Calculated properties

When orthorhombic Pd-Sn compound PdSn$_3$ in Pmmn is calculated with GGA-PBEsol (remark: doubtful: the k-mesh, or the interpolation on it, may be too coarse), the density of states within about 0.2 eV of the Fermi level is 0.456 states/eV per atom. We ran HSE on NaSrTiBiO6 in F-43m and found that its lattice constant a is 7.985 Å, its density is 6.046 g/cm³ and its mean distance to the nearest neighbour is 2.128 Å. When Zn2SnPbW2O12 in P-3 (on the lattice of Zn2SnGeW2O12) is calculated with M11, the calculated smallest direct gap is 8.680 eV. We ran AM05 on hexagonal zirconium scandium nitride (Zr$_2$ScN) in P6$_3$/mmc and found that its density of states within about 0.2 eV of the Fermi level is 1.115 states/eV per atom. When orthorhombic gold cadmium lead sulfide (Au$_2$CdPbS$_4$) in Pmn2$_1$ is calculated with PET-OMat-S (machine-learned potential), the lowest optical phonon at the zone centre (negative if imaginary) is 25.65 cm⁻¹. We ran vdW-DF-C09 on ScNiC2 in Amm2 and found that its density of states within about 0.2 eV of the Fermi level is 0.362 states/eV per atom and its mean Fermi velocity is 3.042 10⁵ m/s. When trigonal In$_4$Al$_2$P$_3$As$_3$ in P3m1 is calculated with PET-MAD-S 1.6 (machine-learned potential), the elastic constant C44 is 26.85 GPa, the Poisson's ratio (Hill average) is 0.288, the Vickers hardness (empirical estimate) is 4.835 GPa, the longitudinal speed of sound in a polycrystal is 4.856 km/s, the transverse speed of sound in a polycrystal is 2.649 km/s and the elastic Debye temperature is 300.0 K. We ran HSE on tetragonal Ti-Nb-Au compound TiNbAu$_8$ in P4/m and found that its density of states within about 0.2 eV of the Fermi level is 0.261 states/eV per atom, its spin polarisation near the Fermi level is 35.77 % and its largest spin moment on one atom is 0.867 μB.